otherwise saturated H/Si(001)-(2×1) surface, reaction AlCl3(g) → AlCl2* + Cl* (dissociative adsorption) at the two atoms of one dimer (bare Si and bare Si), 2.36 nm² supercell by HSE06-D3(BJ)//r2SCAN+rVV10 (remark: its k-points omit Γ, so the gap may be too wide) → calculated thin-slab band gap with surface states for the starting surface 1.55 eV, vacuum-aligned highest occupied eigenvalue of the initial slab -5.34 eV, slab ε_LUMO referenced to the vacuum level (before reaction) -3.79 eV, calculated thin-slab Eg including surface states in the adsorbed-product state 2.40 eV